Task: estimate the DFT-r2SCAN result for the 193Ir Mössbauer parameters of Sc$_8$IrAg$_2$ in No. 12.
Answer: Ir Mössbauer ΔE$_Q$ -2.57 mm/s, electric field gradient V$_{zz}$ at Ir -16.7 ×10²¹ V/m² and electric field gradient asymmetry η at the iridium nucleus 0.05